Computed values

We ran r2SCAN+rVV10 on substrate-free 1L h-BN with one adsorbed N atom (remark: such values missed their lab check) and found that its transition level ε(1+/0) measured from the VBM is -0.18 eV, its (+1/0) transition level referenced to vacuum is -6.22 eV, its transition level ε(0/1-) measured from the VBM is 2.00 eV and its (0/-1) transition level referenced to vacuum is -4.05 eV.
When the O adatom defect in free-standing monolayer MoSe2 (2H phase) is calculated with HSE06 (remark: the defect holds the carrier little better than the perfect sheet does; the same atoms are lower as another defect; such values missed their lab check), the transition level ε(0/1-) measured from the VBM is 2.15 eV, the transition level ε(0/1-) measured down from the CBM is -0.17 eV and the (0/-1) transition level referenced to vacuum is -3.58 eV.
When the Cl_O defect in C-type Y2O3 is calculated with HSE06 (remark: a lower state may be missing; the host's gap may be too narrow; this method missed its lab check), the transition level ε(1+/0) measured from the VBM is 4.87 eV and the transition level ε(1+/0) measured down from the CBM is 0.78 eV.
We ran r2SCAN+rVV10 on Sb adsorbed on free-standing single-layer GaS (remark: such values missed their lab check) and found that its transition level ε(2+/1+) measured from the VBM is -0.82 eV, its transition level ε(2+/1+) measured down from the CBM is 3.62 eV, its (+2/+1) transition level referenced to vacuum is -7.31 eV, its transition level ε(1+/0) measured from the VBM is 1.09 eV, its transition level ε(1+/0) measured down from the CBM is 1.72 eV and its (+1/0) transition level referenced to vacuum is -5.41 eV.